Computed values

Task: estimate the LC-ωPBE-D3(BJ)/SMD//B3LYP-D4 with no outer waters result for the formation of [MoO(C2H6O7P2)(OH)(H2O)2] and H2O from [MoO(OH)3(H2O)] and C2H8O7P2 in aqueous solution (ligand, in any protonation state: 1-hydroxyethane-1,1-diphosphonate) (remark: not checked against measurements, and ωB97M-V/SMD's mean absolute error on binding constants is 9.3 log units).
Answer: log10 of the equilibrium constant at 25 °C 10.2